Computed values

ordered MoS1.5Te0.5, nanosheet, under an in-plane biaxial strain of +3% / HSE06@PBE / CBM depth below vacuum 4.1 eV
ZrSe2, nanosheet, uniaxially strained in-plane by +3%, normal to a shortest lattice vector / DFT (r2SCAN) / CBM depth below vacuum 5.2 eV
ScTeCl, nanosheet / DFT (PBEsol) (remark: doubtful) / CBM depth below vacuum 3.8 eV
MoTe2, nanosheet / MS2 / CBM depth below vacuum 3.8 eV
AsSbSTe2, nanosheet / HSE06@PBE (remark: doubtful: the k-points may have missed a band edge, or a crossing of bands) / CBM depth below vacuum 4.5 eV
GeSn2S3Se3, nanosheet / DFT (PBE) (remark: doubtful) / CBM depth below vacuum 5.6 eV
ordered W0.5Mo0.5S2, nanosheet, uniaxial strain of +3% in the sheet plane, transverse to the shortest primitive vector, no Poisson relaxation / DFT (PBEsol) / CBM depth below vacuum 4.3 eV
CdI2, sheet, +0.8% biaxial strain in its plane / DFT (LDA) / CBM depth below vacuum 4.1 eV
GeTe, nanosheet / DFT (PBE) / CBM depth below vacuum 3.4 eV
SnO, nanosheet, uniaxial strain of +4% in the sheet plane, transverse to the shortest primitive vector, no Poisson relaxation / DFT (PBEsol) / CBM depth below vacuum 3.0 eV
HfZrP2Br2, nanosheet / DFT (PBEsol) (remark: doubtful) / CBM depth below vacuum 4.6 eV
InGaSe3, nanosheet / DFT (LDA) (remark: doubtful) / CBM depth below vacuum 5.9 eV
MoS2, nanosheet / DFT (PBE) / CBM depth below vacuum 4.3 eV
ordered GaTe0.5Se0.5, nanosheet, +4.5% uniaxial strain along the shortest lattice vector / hybrid DFT (HSE06) (remark: doubtful) / CBM depth below vacuum 4.4 eV
BP, nanosheet / PW91 / CBM depth below vacuum 4.2 eV
MoSSe, sheet / hybrid DFT (HSE06) (remark: doubtful) / CBM depth below vacuum 4.1 eV
ScSbSeTe2, nanosheet, +1% uniaxial strain along the shortest lattice vector / DFT (LDA) (remark: doubtful) / CBM depth below vacuum 5.3 eV
SnSe, nanosheet / DFT (r2SCAN) / CBM depth below vacuum 3.2 eV
BiSbSeTe2, nanosheet, under an in-plane biaxial strain of +4% / HSEsol (remark: doubtful) / CBM depth below vacuum 5.3 eV
GaSe, nanosheet / HSE06@PBE / CBM depth below vacuum 3.5 eV
In2SeS, sheet / DFT (LDA) (remark: doubtful) / CBM depth below vacuum 4.7 eV
HfSe2, nanosheet / DFT (PBEsol) / CBM depth below vacuum 5.0 eV
GaTe, nanosheet / hybrid DFT (HSE06) / CBM depth below vacuum 3.5 eV
InI, nanosheet, under an in-plane biaxial strain of +1.6% / DFT (r2SCAN) / CBM depth below vacuum 2.6 eV
As2Se3, nanosheet / DFT (PBEsol) / CBM depth below vacuum 4.7 eV
BiCl3, sheet / WC / CBM depth below vacuum 4.3 eV
InS, nanosheet, cell parameters taken from InSe / DFT (PBEsol) / CBM depth below vacuum 4.9 eV
As2Br2ClI3, nanosheet / PBE+D3 (remark: doubtful) / CBM depth below vacuum 4.0 eV
GeSe, nanosheet, under an in-plane biaxial strain of +2% / DFT (PBEsol) / CBM depth below vacuum 3.6 eV
ordered Sn0.5Ge0.5Se, nanosheet / HSEsol (remark: doubtful) / CBM depth below vacuum 3.7 eV
ordered MoS0.5Se1.5, nanosheet, uniaxially strained in-plane by +1%, normal to a shortest lattice vector / PBE+rVV10L (remark: doubtful) / CBM depth below vacuum 3.8 eV
SnHgSe2, nanosheet / DFT (PBEsol) / CBM depth below vacuum 4.2 eV